Calculated properties

[r²SCAN+rVV10] unsupported 6-cation-layer ZrO2 (111) slab cleaved from the monoclinic P21/c phase, bare, doped with 2 N for O and 1 O vacancy per 49 Å² cell, dopants in the middle layers (remark: not checked against measurements; the k-mesh can miss a band edge): ionisation potential averaged over the two faces = 6.91 eV, E_vac − E_CBM averaged over both faces = 3.40 eV, calculated bandgap energy (counting any surface states) = 3.5 eV
[PBE0-D3(BJ)/SMD//B3LYP-D4] wet-chemical oxidation by H2SO5 of the Si-C bond of Si(OH)2F-CH2SiH3, a molecular cluster representing SiC or SiCO, in water, 3 extra explicit H2O, preassociated etchant at 1 mol/L, multistep oxidation (remark: this method missed its lab check): Gibbs free energy of the reactant complex relative to the separated reactants at 25 °C = 16.2 kJ mol⁻¹, ΔG at 25 °C from the separated reactants to the first transition state (Si–O bond formation with hydrogen transfer) = 66.2 kJ mol⁻¹, ΔG(separated reactants → intermediate adduct) at 25 °C = 62.4 kJ mol⁻¹, Gibbs energy of the second transition state relative to the separated reactants (C-O forms, Si-C breaks, O-O breaks and 2 H transfers, 25 °C) = 117.5 kJ/mol, G_rel of the product complex (25 °C, reference: infinitely separated reactants) = -296.3 kJ mol⁻¹
[HSE06 on r²SCAN geometries] amorphous In-Ga-Zn-O (In:Ga:Zn = 2:1:2), Zn atom (neighbours O at 1.89, 2.04 and 2.08 Å; H at 1.64 Å; nearest metal In at 2.79 Å; 1.64 Å from the defect) at interstitial H (charge -1; as H on metal; nearest metals Zn at 1.6 Å, In at 2.1 Å, In at 2.6 Å, In at 3.0 Å and In at 3.4 Å) (remark: such values missed their lab check; a learned potential made the glass; usually not the lowest form at this charge): ⁶⁷Zn quadrupole coupling C_Q (eQV_zz/h) = -22.1 MHz, asymmetry parameter η of the electric field gradient tensor = 0.48
[LAK on r²SCAN geometries] amorphous In-Ga-Zn-O (In:Ga:Zn = 1:4:1), In atom (bonded to 6 O; 3.72 Å from the defect) at interstitial H (charge -1; as H on metal; nearest metals In at 1.8 Å, In at 3.0 Å, Ga at 3.1 Å, Ga at 3.2 Å and Ga at 3.2 Å) (remark: such values missed their lab check, which had only other elements; a learned potential made the glass; usually not the lowest form at this charge; includes a lasting rearrangement of the glass): ¹¹⁵In quadrupole coupling C_Q (eQV_zz/h) = -134 MHz
[r2SCAN] monoclinic HfO2 in P21/c, Lu on Hf's site next to interstitial Li, charge 0 (remark: such values missed their lab check, which had only other elements): initial-state Hf 4f core-level binding energy shift relative to the pristine crystal for an atom 3.3 Å from the defect center = -0.06 eV, initial-state Hf 4f core-level binding energy shift relative to the pristine crystal for an atom 3.6 Å from the defect center = 0.04 eV
[HISS] anatase TiO2 in I41/amd, vanadium (V, which isn't a vacancy) on Ti's site, net spin 0 μB at charge +1 and 1 μB at charge 0 (remark: this method missed its lab check): (+/0) CTL above the VBM = 2.08 eV, (+/0) CTL below the CBM = 2.38 eV
[rev-vdW-DF2] 4L GaS (AbbA BccB CaaC BccB stacking), site order: bottom to top, uppercase = anion (remark: not checked against measurements; this method probably binds layers somewhat too strongly): interlayer E_bind (per interface) = 15.89 meV Å⁻²
[optB86b-vdW] HfSSe (S-Hf-Se from the bottom) on HfSe2 bilayer with the HfSe2 layer on AbC and the HfSSe layer on BcA sites, registry given bottom first, anions in caps, strained to a shared lattice constant a (remark: not checked against measurements; sensitive to the choice of valence shells): total energy relative to the AbC AbC-stacked bilayer = 27.30 meV per unit cell, interlayer spacing d (between the facing atomic planes) = 3.147 Å
[r2SCAN] amorphous In-Ga-Zn-O (In:Ga:Zn = 2:3:1), In atom (bonded to 4 O and 1 H; to 6 O without the defect; 2.26 Å from the defect) at an O vacancy holding two H (charge +2; as one H on metal and a hydroxyl; the missing O was bonded to 2 In and 2 Ga; nearest metals Ga at 1.9 Å, Ga at 2.4 Å, In at 2.5 Å, In at 3.0 Å and In at 3.4 Å) (remark: not checked against measurements; a learned potential made the glass; without the cell's charged background, about 0.2 eV higher per unit of positive charge; with the core hole its sign may differ): initial-state ΔBE(In 1s) vs. the In mean in the defect-free film = 0.39 eV, initial-state ΔBE(In 1s) vs. the same atom without the defect = 0.62 eV
[r²SCAN with HSE06 band edges] B-tantalum pentoxide, Pd at the Ta position, dopant-favourable growth limit, (Δμ_Pd, Δμ_Ta) = (-0.08, -8.07) eV with respect to the elements (remark: not checked against measurements): formation energy with the Fermi level at midgap = 2.18 eV
[HSE06] an O vacancy with 2 N in place of 2 O beside it near the interface of amorphous SiO2 on amorphous InGaZnO4, 0.7 Å into the amorphous InGaZnO4 from interface 2 (remark: one site in one model; its depth differs with its charge): net spin moment of the cell at charge +3 = 3 Bohr magnetons, largest Hirshfeld-projected spin on any one atom, an N atom, charge state +3 = 1.52 Bohr magnetons
[binary-encounter-Bethe (BEB) theory on G0W0 levels//ωB97X-D3(BJ)] gaseous SF5, name: sulfur pentafluoride (remark: not checked against measurements): electron collisional ionisation rate coefficient in a Maxwellian plasma with kT_e = 2 eV = 2.1e-17 m³/s, electron collisional ionisation rate coefficient in a Maxwellian plasma with kT_e = 3 eV = 3.1e-16 m³/s, electron collisional ionisation rate coefficient in a Maxwellian plasma with kT_e = 5 eV = 3.7e-15 m³/s, electron collisional ionisation rate coefficient in a Maxwellian plasma with kT_e = 10 eV = 3.1e-14 m³/s